Calculated properties

With hybrid DFT (HSE06), we obtain for the (001) surface of BaTiO3 [C2/m] (12.1 Å film) an average nearest-neighbor distance ⟨d_NN⟩ of 1.967 Å, a slab thickness d between the centres of the outermost atoms of 10.64 Å and a shortest interatomic distance of 1.694 Å.

With DFT (r2SCAN), we obtain for trigonal Zn2Ag2SrBa (11-20) [P-3m1, No. 164] (4.6 Å slab) an average nearest-neighbor distance ⟨d_NN⟩ of 2.869 Å, a slab thickness d between the centres of the outermost atoms of 2.515 Å and a shortest interatomic distance of 2.638 Å.